First-principles data

compound  case  method  remark  log10(rate on TiN(100) / rate on Si3N4) at 150 °C
uncovered TiN(100) vs. amorphous Si3N4 functionalized with NH2 at 4.3/nm² and NH at 4.3/nm²  initial uptake of bis(ethylcyclopentadienyl)ruthenium after the inhibitor trimethoxy(propyl)silane (100 Pa; a full layer wherever it stays), precursor pressure at the surface 10 Pa  transition-state theory on optB88-vdW//r²SCAN+rVV10 (no better than guessing on published processes)  r2SCAN+rVV10 missed its lab check on sticking probabilities; first steps on ideal surfaces, not a film's selectivity; one patch of a glass that a learned potential made; the slab has a lower form; this approach missed its lab check on selectivity  -1.0